- adsorbed O2 on Ru(0001) with preadsorbed CH2CHCHCH2 at 2.0 per nm², slab cell with a surface area of 1.02 nm²: rev-vdW-DF2 (remark: an adsorbed state may be short-lived) net Bader charge on the adsorbate -0.89 e, work function change on adsorption 0.32 eV, highest harmonic wavenumber of the adsorbate 637 cm-1